Simulation summary

We ran PET-MAD-S 1.6 (machine-learned potential) on a neutral C vacancy (next to 6 Ti) in Ti3VC2P2 [P3m1] (32-atom cell, from the pure elements) and found that its formation energy is 2.8 eV.

We ran r2SCAN on a neutral Ra-on-Hf antisite in RaHfO3 [Pm-3m] (35-atom cell, from the pure elements) and found that its formation energy is 12.1 eV.